DFT results

DFT-r2SCAN predicts that Nb3Mo3SnGe in R3 has a crystal density of 9.41 g/cc, an energy above the convex hull of competing phases of 20 meV per atom, a cohesive energy of 5.64 eV per atom and a DOS at the Fermi level of 0.38 per eV per atom.
DFT-r2SCAN gives CuAg₂SbS₄ in I4̄2m a crystal density of 4.91 g/cc, an energy above the convex hull of competing phases of 34 meV per atom and a cohesive energy of 3.19 eV per atom.
DFT-r2SCAN gives Ti₂HfC₃ in Immm a crystal density of 7.83 g/cc, an energy above the convex hull of competing phases of 49 meV per atom, a cohesive energy of 7.40 eV per atom and a DOS at the Fermi level of 0.13 per eV per atom.
r2SCAN+rVV10 gives Pd₃Te in I4̄ a crystal density of 10.80 g/cc, an energy above the convex hull of competing phases of 40 meV per atom, a cohesive energy of 4.18 eV per atom and a DOS at the Fermi level of 0.35 per eV per atom.
DFT-r2SCAN predicts that Sr10(PO4)6S in P-3 has a crystal density of 4.07 g/cc, an energy above the convex hull of competing phases of -4 meV per atom and a cohesive energy of 5.80 eV per atom.
r2SCAN+U predicts that FeCu₂Na₃O₆ in C2/m has a crystal density of 4.70 g/cc and an energy above the convex hull of competing phases of 30 meV per atom.
rev-vdW-DF2 gives 2H-tantalum(IV) selenide in P6₃/mmc a crystal density of 8.44 g/cc, an energy above the convex hull of competing phases of 5 meV per atom and a DOS at the Fermi level of 0.93 per eV per atom. As measured, it has a density of 8.66 g/cm³ (2H).
r2SCAN+rVV10 predicts that Hf₃Te₂ in I4/mmm has a crystal density of 10.60 g/cc, an energy above the convex hull of competing phases of -31 meV per atom, a cohesive energy of 5.72 eV per atom and a DOS at the Fermi level of 0.38 per eV per atom.
DFT-r2SCAN gives Cu₂PS₄ in I4̄ a crystal density of 3.67 g/cc, an energy above the convex hull of competing phases of 16 meV per atom, a cohesive energy of 3.59 eV per atom and a DOS at the Fermi level of 0.63 per eV per atom.
DFT-r2SCAN gives Au₄CaGe₂ in Cmmm a crystal density of 11.70 g/cc, an energy above the convex hull of competing phases of 41 meV per atom, a cohesive energy of 3.70 eV per atom and a DOS at the Fermi level of 0.35 per eV per atom.
DFT-r2SCAN predicts that Y2SeO6 in P212121 has a crystal density of 5.29 g/cc, an energy above the convex hull of competing phases of 29 meV per atom and a cohesive energy of 5.62 eV per atom.
r2SCAN+rVV10 gives In₂CaP₂ in P6₃/mmc a crystal density of 4.49 g/cc, an energy above the convex hull of competing phases of -68 meV per atom and a cohesive energy of 3.69 eV per atom.
DFT-r2SCAN gives Hf₃BN₂ in Immm a crystal density of 12.90 g/cc, an energy above the convex hull of competing phases of 10 meV per atom, a cohesive energy of 7.43 eV per atom and a DOS at the Fermi level of 0.21 per eV per atom.
rev-vdW-DF2 gives GaPtSr₂ in R3m a crystal density of 5.54 g/cc, an energy above the convex hull of competing phases of 38 meV per atom and a DOS at the Fermi level of 0.88 per eV per atom.
DFT-r2SCAN predicts that Cu2MgSiSe4 in I-42m has a crystal density of 4.69 g/cc, an energy above the convex hull of competing phases of 15 meV per atom and a cohesive energy of 3.68 eV per atom. When Cu2MgSiSe4 (orthorhombic, Pmn21) is measured, the density is 4.676 g/cm³ (single crystal, calculated from X-ray cell).
r2SCAN+U predicts that γ-cupric molybdate in P1̄ has a crystal density of 4.84 g/cc and an energy above the convex hull of competing phases of 17 meV per atom.